According to MACE-MPA-0 (machine-learned potential), La₂PtSe (space group P4/mmm) has an incompressibility of 65 GPa.
At the r²SCAN level, Cu3Au-type VPt₃ (-2% strain applied along the [111] axis) shows a wavenumber of the lowest-lying optical phonon at the Brillouin zone centre (negative if imaginary) of 112.7 cm⁻¹.
According to HSE, CdBe4S2Se3 (space group Imm2) (+3% uniaxial strain along [010]) has a computed bandgap energy of 3.04 eV.
According to WC, NbWV₄ (space group F-43m) (using the MnWV₄ cell parameters) has an average DOS within approximately ±0.2 eV of the Fermi level of 0.515 states/eV per atom.